DFT results

At the r2SCAN+rVV10 level, a dilute Cu solute in PdTe2 (space group P-3m1) (remark: it replaces Pd; with a chemical potential of -1.05 eV for the replaced atom) shows a heat of solution from its element of 0.00 eV. At the r2SCAN meta-GGA level, the (20-1) face of La4Ga2O9 cuspidine (top layer GaO2, then La4O5) shows a filled surface states above valence top of 0.46 eV, an empty surface states below conduction bottom of 0.36 eV and a tensile surface stress averaged over directions of 0.3 N/m. At the r2SCAN+rVV10 with HSE06 band edges level, F on Te's site in Rb5LiO2Te (space group P4/mmm) (in the growth that favours it most) (remark: further charges may be stable) shows a formation energy with Fermi level at valence band top (charge +1) of -0.60 eV and a formation energy with Fermi level at valence band top (charge -1) of 3.74 eV. According to HSE06 hybrid DFT, S-site Se paired with S-site P in 2H-MoS2 (space group P63/mmc, hexagonal) (remark: P_S–Se_S(-1) has its parts in two layers) has a binding energy (positive if they attract) (Fermi level at the valence band's top) of 0.03 eV, a binding energy (positive if they attract) (Fermi level at mid-gap) of 0.03 eV, a binding energy (positive if they attract) (Fermi level at the conduction band's bottom) of 0.03 eV and a binding energy (positive if they attract) (between neutral defects) of 0.03 eV.